{"compound": "rhodium monosilicide", "space_group": "#62", "system": "I_i, another low site, I takes a site of Si and pushes that atom out, I next to 6 Rh and 3 Si, host Si displaced off the lattice sites, 0.10 Å from the nearest ideal Si site", "method": "r2SCAN+rVV10 on rescaled r2SCAN geometries", "remark": "not checked against measurements; the lowest interstitial has a host atom off its site, which may take a high barrier to reach; the small cell strains the interstitial, raising its energy", "ZPE-uncorrected site energy measured from the r2SCAN-preferred iodine site (coordination of 6 Rh and 4 Si, host silicon displaced off the lattice sites) [eV]": 0.05}
{"compound": "AlTiN2", "space_group": "#141", "system": "Br_i, another low site, Br takes a site of N and pushes that atom out, Br next to 3 Al and 3 Ti and 11 N, host N displaced off the lattice sites, 0.10 Å from the nearest ideal N site", "method": "r2SCAN", "remark": "not checked against measurements; the small cell strains the interstitial, raising its energy", "ΔE above the r2SCAN lowest-energy site, where Br has 3 Al, 3 Ti and 8 N neighbors and host N is displaced off its lattice sites, excluding ZPE [eV]": 0.07}
{"compound": "molybdenum mononitride", "space_group": "#62", "system": "B_i, another low site, B takes a site of N and pushes that atom out, B next to 6 Mo, host N displaced off the lattice sites, 0.07 Å from the nearest ideal N site", "method": "r2SCAN+rVV10 on rescaled r2SCAN geometries", "remark": "not checked against measurements", "relative energy above the r2SCAN lowest-energy site, where B has 1 N nearest neighbors and host N atoms are relaxed off their lattice sites, no ZPE [eV]": 0.09}
{"compound": "iridium dioxide", "space_group": "#136", "system": "Cl_i, another low site, Cl takes a site of O and pushes that atom out, Cl next to 3 Ir and 4 O, host O displaced off the lattice sites, 0.26 Å from the nearest ideal O site", "method": "r2SCAN", "remark": "not checked against measurements", "ZPE-uncorrected site energy measured from the r2SCAN-preferred chlorine site (coordination of 3 Ir and 2 O, host oxygen displaced off the lattice sites) [eV]": 0.06}